Computed values

## Mn solute at the Σ13(320)[001] symmetric tilt grain boundary of fcc Cu, on Cu sites, solute coverage 4.34 atoms/nm²
LDA + Landauer transport results
remark: the same calculation in r2SCAN missed its lab check on pure metals' clean boundaries; what a magnetic solute adds depends strongly on the functional; may not be converged
additional specific resistance due to the solute: 0.167 fΩ m²
ASR (area-specific resistance): 0.281 fΩ m²
electron reflection coefficient R (mean): 24.7 %
G/A (Landauer): 0.8790 ×10¹⁵ S/m²

## sulfur-containing 52.2° asymmetric Σ75 boundary with GB planes (3 -4 0) and (2 -11 10) in bcc molybdenum, lowest-energy solute arrangement identified, 5.37 per nm²
r²SCAN + Landauer transport results
remark: this method missed its lab check on pure metals' clean boundaries; the solute changed the boundary's structure; a lower structure may exist
additional specific resistance due to the solute: 0.272 fΩ m²
ASR (area-specific resistance): 1.22 fΩ m²
mean electron reflectivity seen from the (3 -4 0) grain: 59.2 %
mean electron reflectivity seen from the (2 -11 10) grain: 58.6 %
G/A (Landauer): 0.4840 ×10¹⁵ S/m²

## Ni-decorated (10-12)[1-210] symmetric tilt grain boundary in hcp Ru, on Ru sites, solute coverage 1.46 atoms/nm²
PBEsol + Landauer transport results
remark: the same calculation in r2SCAN missed its lab check on pure metals' clean boundaries; may not be converged
additional specific resistance due to the solute: -0.021 fΩ m²
ASR (area-specific resistance): 0.523 fΩ m²
electron reflection coefficient R (mean): 47.5 %
G/A (Landauer): 0.9092 ×10¹⁵ S/m²

## Cu on the Al site at the Σ3 (111)[1-10] symmetric tilt grain boundary of CsCl-type NiAl, areal solute density 7.04 atoms/nm²
PBEsol + Landauer transport results
remark: the same calculation in r2SCAN missed its lab check on pure metals' clean boundaries; the solute hardly binds there; the solute's site lies off the boundary plane; may not be converged
additional specific resistance due to the solute: 0.328 fΩ m²
ASR (area-specific resistance): 1.01 fΩ m²
electron reflection coefficient R (mean): 52.2 %
G/A (Landauer): 0.5180 ×10¹⁵ S/m²

## Sc at the Σ11 (113)[1-10] symmetric tilt grain boundary in fcc Ir, substituting for Ir, 1.17 solute atoms per nm²
PBEsol + Landauer transport results
remark: the same calculation in r2SCAN missed its lab check on pure metals' clean boundaries; may not be converged
additional specific resistance due to the solute: 0.093 fΩ m²
ASR (area-specific resistance): 0.371 fΩ m²
electron reflection coefficient R (mean): 43.2 %
G/A (Landauer): 1.165 ×10¹⁵ S/m²

## Mo on the Al site at the Σ3 (112)[1-10] symmetric tilt grain boundary of CsCl-type RuAl, areal solute density 1.15 atoms/nm²
r²SCAN + Landauer transport results
remark: this method missed its lab check on pure metals' clean boundaries; may not be converged
additional specific resistance due to the solute: 0.062 fΩ m²
ASR (area-specific resistance): 0.717 fΩ m²
electron reflection coefficient R (mean): 49.4 %
G/A (Landauer): 0.6889 ×10¹⁵ S/m²

## P at the [1-10]-tilt Σ11 (113) symmetric grain boundary in fcc Rh, interstitial solute, 8.35×10¹⁴ atoms/cm²
r²SCAN + Landauer transport results
remark: this method missed its lab check on pure metals' clean boundaries; the solute changed the boundary's structure; may not be converged
additional specific resistance due to the solute: 0.315 fΩ m²
ASR (area-specific resistance): 0.509 fΩ m²
electron reflection coefficient R (mean): 54.5 %
G/A (Landauer): 1.071 ×10¹⁵ S/m²

## Si replacing Ni at a (101) twin boundary in NiSi (MnP-type), areal solute density 0.99 atoms/nm²
r²SCAN + Landauer transport results
remark: this method missed its lab check on pure metals' clean boundaries; a lower structure may exist; may not be converged
additional specific resistance due to the solute: -0.16 fΩ m²
ASR (area-specific resistance): 1.52 fΩ m²
electron reflection coefficient R (mean): 48.6 %
G/A (Landauer): 0.3206 ×10¹⁵ S/m²